Computed values

monoclinic SnGe2Si3N8 [Pm], -2% uniaxial deformation along [010] by GGA-PBE → elastic strain energy 5.948 meV/atom, stress along the uniaxial loading direction (positive for tension) -7.787 GPa
LiBaAs [P-6m2], +1.2% biaxial strain in the (0001) plane by RPBE → elastic strain energy 2.671 meV/atom, average in-plane stress (tensile positive) 0.967 GPa
monoclinic GaAlAs2 [Cm], -1.5% uniaxial deformation along [100] by GFN1-xTB (tight binding) → elastic strain energy 1.534 meV/atom, stress along the uniaxial loading direction (positive for tension) -1.423 GPa
monoclinic CdZnO2 [Cm], (001)-plane biaxial strain: +1.5% by GGA-PBE → elastic strain energy 2.218 meV/atom, average in-plane stress (tensile positive) 1.709 GPa